Calculations on an O atom (bonded to 3 Ga; 1.90 Å from the defect) at an O vacancy (charge +2; the missing O was bonded to 3 Ga; nearest metals Ga at 1.5 Å, Ga at 2.0 Å, Ga at 2.8 Å, Ga at 3.0 Å and Ga at 3.4 Å) in a-Ga-Zn-O (cation ratio Ga:Zn = 5:1) with r²SCAN (remark: such values missed their lab check; a learned potential made the glass) yield a ¹⁷O quadrupolar coupling constant C_Q of 4.41 MHz and an EFG asymmetry parameter η of 0.44.
With HSE06 on r2SCAN geometries, we obtain for an O atom (bonded to 1 In and 2 Ga; 2.99 Å from the defect) at an O vacancy with two H 2.1 and 4.1 Å away (charge +2; as one H on metal and a hydroxyl; the missing O was bonded to 1 In and 2 Ga; the metals nearest to the vacant site are Ga at 2.4 Å, In at 2.5 Å, Ga at 2.6 Å, In at 3.2 Å and In at 3.3 Å) in amorphous multicomponent oxide with In, Ga and Zn cations in a mole ratio of 3:2:1 (remark: such values missed their lab check; a learned potential made the glass) a ¹⁷O quadrupolar coupling constant C_Q of 5.78 MHz.